Computed values

Crystal, System, Functional, Remark, Log10 of the uptake rate on oxidised Cu over that on SiO2 (250 °C), Log10 of the uptake rate on oxidised Cu over that on SiO2 (350 °C)
Cu2O(100) at a bridging OH coverage of 5.6 nm⁻² (a proxy for the native oxide on Cu) versus amorphous SiO2 at a surface OH coverage of 4.1 nm⁻², "initial uptake of dicarbonyl(methylcyclopentadienyl)(nitrosyl)molybdenum with no inhibitor, precursor gas at 10 Pa", transition-state theory on optB88-vdW//r²SCAN+rVV10 (no better than guessing on published processes), "r2SCAN+rVV10 missed its lab check on sticking probabilities; first steps on ideal surfaces, not a film's selectivity; one patch of a glass that a learned potential made; the slab has a lower form; this approach missed its lab check on selectivity", 1.4, 1.1